Simulation summary

1. AuCu3-type YIn3 (space group Pm-3m): r2SCAN shear modulus 25.8 GPa, Young's modulus 67.8 GPa, Poisson ratio 0.31, density 7.33 g/cm³, hydrostatic bulk modulus 60.7 GPa, universal anisotropy index 0.01
2. Hf₃As₂ (space group #62): r2SCAN shear modulus 73.1 GPa, Young's modulus 187 GPa, Poisson ratio 0.28, density 11.8 g/cm³, hydrostatic bulk modulus 143 GPa, universal anisotropy index 0.43
3. Y₂Ir₃Si₅ (space group #72): r2SCAN shear modulus 72.7 GPa, Young's modulus 192 GPa, Poisson ratio 0.32, density 9.00 g/cm³, hydrostatic bulk modulus 175 GPa, universal anisotropy index 0.37
4. Ca₃Y₃MgSe₈ (space group #166): r2SCAN+rVV10 shear modulus 37.7 GPa, Young's modulus 93.4 GPa, Poisson ratio 0.24, density 4.49 g/cm³, hydrostatic bulk modulus 59.5 GPa, universal anisotropy index 0.72
5. Nb5Sn (space group Cmmm): r2SCAN shear modulus 54.3 GPa, Young's modulus 147 GPa, Poisson ratio 0.36, density 8.72 g/cm³, hydrostatic bulk modulus 169 GPa, universal anisotropy index 0.30
6. Ca₃Co₄P₄ (space group #217): r2SCAN shear modulus 74.9 GPa, Young's modulus 187 GPa, Poisson ratio 0.25, density 4.71 g/cm³, hydrostatic bulk modulus 124 GPa, universal anisotropy index 0.06
7. Sc₄GeC₂As (space group #187): r2SCAN shear modulus 73.4 GPa, Young's modulus 181 GPa, Poisson ratio 0.23, density 4.42 g/cm³, hydrostatic bulk modulus 113 GPa, universal anisotropy index 0.10
8. Hf₂ZrZn (space group #99): r2SCAN shear modulus 51.6 GPa, Young's modulus 134 GPa, Poisson ratio 0.30, density 10.4 g/cm³, hydrostatic bulk modulus 109 GPa, universal anisotropy index 1.7
9. PtCu6Ag (space group P4/mmm): r2SCAN shear modulus 60.4 GPa, Young's modulus 161 GPa, Poisson ratio 0.34, density 11.2 g/cm³, hydrostatic bulk modulus 164 GPa, universal anisotropy index 1.2
10. Ca2NiZn3Ga4 (space group P-4m2): r2SCAN shear modulus 30.3 GPa, Young's modulus 79.6 GPa, Poisson ratio 0.31, density 5.60 g/cm³, hydrostatic bulk modulus 70.2 GPa, universal anisotropy index 0.30
11. Ba₃YSb₂O₉ (space group #164): r2SCAN shear modulus 82.4 GPa, Young's modulus 206 GPa, Poisson ratio 0.25, density 6.51 g/cm³, hydrostatic bulk modulus 138 GPa, universal anisotropy index 0.08
12. Sr3Sc2O6 (space group I4/mmm): r2SCAN shear modulus 54.6 GPa, Young's modulus 141 GPa, Poisson ratio 0.29, density 4.51 g/cm³, hydrostatic bulk modulus 112 GPa, universal anisotropy index 0.65